We ran r2SCAN with spin-orbit coupling on orthorhombic CsRbTe (space group Pnma) and found that its band gap with spin-orbit coupling in r2SCAN is 2.25 eV.